DFT results

IrCuGa (P$\bar{6}$m2, No. 187)
functional: DFT (r2SCAN)
electric field gradient (EFG) V$_{zz}$ at iridium nuclei: -18.9 ×10²¹ V/m²
Ir-site field-gradient asymmetry parameter: 0.00
unsigned quadrupole coupling constant (QCC) of Ir: 372 MHz
highest NQR transition frequency for Ir: 186 MHz
electric field gradient (EFG) V$_{zz}$ at copper nuclei: 0.04 ×10²¹ V/m²

Pd$_2$Au (I4/mmm, No. 139)
functional: DFT (r2SCAN)
electric field gradient (EFG) V$_{zz}$ at gold nuclei: 0.86 ×10²¹ V/m²
Au-site field-gradient asymmetry parameter: 0.00

BaAu$_2$O$_4$ (I4$_1$/a, No. 88)
functional: DFT (r2SCAN)
electric field gradient (EFG) V$_{zz}$ at gold nuclei: 12.6 ×10²¹ V/m²
Au-site field-gradient asymmetry parameter: 0.39

Pd$_3$AuGa$_2$ (Ibam, No. 72)
functional: DFT (r2SCAN)
electric field gradient (EFG) V$_{zz}$ at gold nuclei: 13.9 ×10²¹ V/m²
Au-site field-gradient asymmetry parameter: 0.36
unsigned quadrupole coupling constant (QCC) of Au: 184 MHz
highest NQR transition frequency for Au: 94.2 MHz

YPdAuSi$_2$ (I$\bar{4}$m2, No. 119)
functional: DFT (r2SCAN)
electric field gradient (EFG) V$_{zz}$ at gold nuclei: -3.47 ×10²¹ V/m²
Au-site field-gradient asymmetry parameter: 0.00
unsigned quadrupole coupling constant (QCC) of Au: 45.9 MHz
highest NQR transition frequency for Au: 23.0 MHz
Si-site field-gradient asymmetry parameter: 0.80

Mg$_5$Pt$_4$Zn$_4$ (I4/m, No. 87)
functional: DFT (r2SCAN)
electric field gradient (EFG) V$_{zz}$ at platinum nuclei: 8.83 ×10²¹ V/m²
Pt-site field-gradient asymmetry parameter: 0.86

BaPt2Al (Pmmn)
functional: DFT (r2SCAN)
electric field gradient (EFG) V$_{zz}$ at platinum nuclei: 25.0 ×10²¹ V/m²
Pt-site field-gradient asymmetry parameter: 0.43

Ca$_2$Co$_3$Ir$_2$B$_4$ (Fmmm, No. 69)
functional: DFT (r2SCAN)
electric field gradient (EFG) V$_{zz}$ at iridium nuclei: 23.4 ×10²¹ V/m²
Ir-site field-gradient asymmetry parameter: 0.17